Crystal & System & Theory & Remark & Activation energy from the adsorbed state [eV] & Transition-state energy relative to the separated reactants [eV] & Backward reaction barrier [eV] \\
\hline
silanol-terminated alpha-cristobalite SiO$_{2}$ (101) surface, 4.9 OH nm⁻², all single silanols & etch step (*O)3SiH + H2O(g) → (*O)2SiH(OH) + *OH (H2O breaking the Si-O back bond), 1.63 nm² surface cell & ωB97M-V//r²SCAN+rVV10 & r2SCAN+rVV10 missed its lab check on barriers & 1.91 & 1.29 & 0.87 \\